DFT results

| crystal | space group | case | theory | result |
|---|---|---|---|---|
| K3SbO4 | P-43n | -4.5% biaxial strain in the (001) plane, other dimensions held | TPSSh | theoretical minimum direct band gap 4.244 eV |
| CuAg5Sn2 | Pm | -1.5% uniaxial strain along [001] | DFT (r2SCAN) | atomic volume 18 Å³/atom |